Simulation summary

Within DFT (PBEsol), AgAu4 in C2/m, #12 is found to have a formation energy per atom of -0.03 eV atom⁻¹.